First-principles data

Task: estimate the HSE result for PdRhP (space group #129).
Answer: computed VBM–CBM gap 0.00 eV

Q: What does r²SCAN give for AuV6Ge (space group #200)?
A: The Bader partial charge averaged over V sites is 0.58 e, the Bader partial charge averaged over Au sites is -2.04 e and the Bader partial charge averaged over Ge sites is -1.42 e.

Q: What does r2SCAN+rVV10 give for KNaHfCl6 (space group P-31c)?
A: The energy spacing of the two uppermost valence bands is 0.00 eV.

Task: estimate the r2SCAN+rVV10 result for CuRbTeBr6 (space group #5).
Answer: cell volume per atom 34.4 Å³ per atom

Task: estimate the r²SCAN result for EuBi2O4Cl (space group P4/mmm).
Answer: absolute value of eQV_zz/h at the oxygen nucleus 4.10 MHz, highest pure quadrupole resonance frequency of oxygen 1.10 MHz, Vzz(Cl) 0.144 ×10²¹ V/m², (Vxx − Vyy)/Vzz at the Cl site 0.01, absolute value of eQV_zz/h at the chlorine nucleus 0.284 MHz and highest pure quadrupole resonance frequency of chlorine 0.142 MHz

Q: What does r²SCAN give for Al12Co (space group #204)?
A: The shear elastic modulus is 51.7 GPa, the Young modulus is 131 GPa, the Poisson's ratio is 0.27, the ρ is 3.12 g/cm^3, the bulk modulus of elasticity is 95.7 GPa and the universal anisotropy index A^U is 0.00.

Experimentally, SnI4 (Pa-3) has a cohesive energy of 1.91 eV per atom (heats of formation). Experimentally, SnI4 (cubic, Pa-3) has a density of 4.46 g/cm³ and a formation enthalpy of -206.3 kJ/mol, or -0.4276 eV/atom (298 K).
Q: What does r2SCAN+rVV10 give for SnI4 (space group #215)?
A: The distance to the convex hull is 31 meV/atom, the cohesive energy of the solid is 2.23 eV/atom, the ρ is 4.62 g/cm^3 and the formation energy E_f calculated with spin–orbit coupling (SOC) is -0.368 eV/atom.

Task: estimate the r²SCAN result for AuNiBa2N (space group #123).
Answer: electron occupation of the 5p subshell per barium atom 6.0, barycentre of the filled part of the Ba 5p band referenced to the Fermi energy -13.99 eV, electron occupation of the 3d subshell per nickel atom 8.7, barycentre of the filled part of the Ni 3d band referenced to the Fermi energy -2.25 eV, electron occupation of the 5d subshell per gold atom 9.8 and barycentre of the filled part of the Au 5d band referenced to the Fermi energy -4.84 eV

Q: What does r²SCAN give for IrFe3Sc2 (space group #194)?
A: The volume magnetization μ0M is 0.82 T and the spin polarization P at the Fermi energy is -10 %.

Task: estimate the r²SCAN result for Ga2AuMg6 (space group #189).
Answer: real part of the dielectric constant at a wavelength of 633 nm -25 and imaginary dielectric function ε2(633 nm) 26

Task: estimate the r²SCAN result for ordered ZnGa4.5Al0.5 (space group #123).
Answer: minimum Zn–Zn interatomic distance 2.62 Å, minimum Ga–Ga interatomic distance 2.67 Å and shortest Zn–Al bond length 2.71 Å

Q: What does r²SCAN give for Nb3V2Si3 (space group P63/mcm)?
A: The bare plasma frequency ωpl is 2.15 eV, the √⟨v_F²⟩ is 1.94 ×10⁵ m/s, the product of electrical resistivity ρ and carrier mean free path λ is 24.4 ×10⁻¹⁶ Ω m², the lowest Drude plasma frequency is 1.84 eV, the maximum plasma energy ħω_p is 2.66 eV and the product of resistivity and electron mean free path along the most favourable axis is 18.0 ×10⁻¹⁶ Ω m².

Task: estimate the r²SCAN result for TiNb2Sb (space group P42/mmc).
Answer: heat of formation -0.36 eV/atom

Task: estimate the r2SCAN+U result for Li3Al2CrO6 (space group C2/m).
Answer: shortest Al–O bond length 1.91 Å, shortest Cr–O bond length 1.98 Å and shortest Li–O bond length 2.07 Å

Task: estimate the r²SCAN result for W3TiTl2O12 (space group #5).
Answer: average Bader volume of Tl 33.5 Å^3, average Bader volume of Ti 6.8 Å^3, average Bader volume of W 8.9 Å^3 and average Bader volume of O 14.3 Å^3

Task: estimate the r²SCAN result for Ir2Ti2Mg (space group #127).
Answer: cell volume per atom 16.4 Å³ per atom